Calculated properties

harmonic transition-state theory on RPBE//rev-vdW-DF2 predicts that the dissociation of adsorbed HCOOH into CHOH* and O* on Rh(111) bearing 1.3 hexafluoroacetylacetonate per nm² (1.57 nm² cell, hfac: hexafluoroacetylacetonate) (remark: the barrier may be too high, as the path starts above the reactants' lowest state) has a log10(kf/s⁻¹) at 200 °C of -0.7, a log10(kf/s⁻¹) at 300 °C of 1.5, a log10(kf/s⁻¹) at 400 °C of 3.1 and a log10 of the reverse rate coefficient in s⁻¹ per surface site at 300 °C, for unit coverages of the reacting species of 7.1.

harmonic transition-state theory on rev-vdW-DF2 predicts that the decomposition of SiClI* into SiCl* and I* over the Mo/Si-terminated (110) facet of MoSi₂ in its tetragonal phase (remark: this method missed its lab check on barriers; no saddle, as the path falls straight to the products) has a log10(kf/s⁻¹) at 200 °C of 11.2, a log10(kf/s⁻¹) at 300 °C of 11.5, a log10(kf/s⁻¹) at 400 °C of 11.6 and a log10 of the reverse rate coefficient in s⁻¹ per surface site at 300 °C, for unit coverages of the reacting species of 10.3.

harmonic transition-state theory on r²SCAN+rVV10//rev-vdW-DF2 gives CH₃CH₂I(ads) → CH₃CHI(ads) + H(ads) on Ru(0001) with 1.3 nm⁻² of preadsorbed 2,4-dimethylpentadienyl (1.59 nm² cell, dmpd: 2,4-dimethylpentadienyl) (remark: the same calculation in rev-vdW-DF2 missed its lab check on clean surfaces' barriers; only an estimate, as no saddle converged; further bonds break past the saddle) a log10(kf/s⁻¹) at 200 °C of 4.6, a log10(kf/s⁻¹) at 300 °C of 6.0, a log10(kf/s⁻¹) at 400 °C of 7.0 and a log10 of the reverse rate coefficient in s⁻¹ per surface site at 300 °C, for unit coverages of the reacting species of 5.2.

harmonic transition-state theory on RPBE//rev-vdW-DF2 predicts that the reaction Ir(EtCp)(chd)* + O* → Ir(EtCp)* + cyclo[CH(O)CHCH2CH2CHCH]* on Ir(111) precovered with 5.0 O per nm² (1.61 nm² cell, chd: 1,3-cyclohexadiene) (remark: an adsorbed state may be short-lived; the barrier may be too high, as the path starts above the reactants' lowest state; a lower path, on which other bonds change too, may exist; the barrier may be too low, as DFT didn't follow the whole path; the path may rise further; only an estimate, as no saddle converged; may be too fast, as any rise to the separated fragments isn't counted) has a log10 of the forward rate constant in site⁻¹ s⁻¹ at 200 °C and unit coverages of -19.5, a log10 of the forward rate constant in site⁻¹ s⁻¹ at 300 °C and unit coverages of -13.8 and a log10 of the forward rate constant in site⁻¹ s⁻¹ at 400 °C and unit coverages of -9.8.